| Formula | System | Functional | Remark | Core-level C 1s binding-energy shift (relative to C bonded to O and 2 C in gaseous acetone) [eV] |
|---|---|---|---|---|
| (101)-oriented α-cristobalite SiO2 with a single-silanol surface concentration of 4.9 × 10¹⁴ cm⁻² | C atom (in a molecule with no bond to the surface; bonded to O and 2 C) of intact adsorbed acetone, coverage 0.61 per nm² | PBEsol ΔSCF on r²SCAN+rVV10 geometries | not checked against measurements; less sure, as electrons probably drifted into a level that the hole pulls down | 0.33 |